Computed values

r2SCAN run on TiMnSn4 (P4/nbm) finished: density = 7.41 g/cm³, energy above competing phases = 75 meV/atom, cohesive energy = 3.56 eV/atom, states at Fermi level = 0.49 per eV per atom
r2SCAN run on Y3Co6Sn5 (Immm) finished: formation energy = -0.24 eV/atom